Computed values

| crystal | symmetry | system | functional | remark | result |
|---|---|---|---|---|---|
| PbCdI4 | P2/m, no. 10 | two-dimensional crystal, 2 layers | DFT (LDA) | - | ionization energy 6.33 eV |
| SiGe3O8 | C2 | - | DFT-PBE | - | cell volume per atom 15.6 Å3/atom |
| Cs2Rb2Cl3Br | Pmm2 | neutral Rb interstitial, under +0.8% of biaxial strain in the (100) plane ({110} on the underlying tetragonal axes), 32-atom cell | DFT-HSE06 | - | calculated largest eigenvalue gap in the neighborhood of the Fermi level 5.203 eV; calculated gap between the highest occupied and lowest unoccupied levels 0.000 eV; largest local spin magnetic moment μ_spin 0.025 μB |
| CaZrO3 | P3m1 | - | MACE-MPA-0 (machine-learned potential) | without LO-TO splitting | highest-frequency Γ mode without LO–TO splitting 590 1/cm |